monoclinic Hf$_5$ZrN$_3$ in C2/m
functional: r²SCAN
elongation of the Wulff polyhedron: 1.04
flatness of the equilibrium crystal shape: 1.006
surface energy weighted by Wulff facet area fractions: 2.17 J/m^2
nanoparticle formation energy (size 5 nm): -1.083 eV atom⁻¹
sphericity of the Wulff shape: 0.93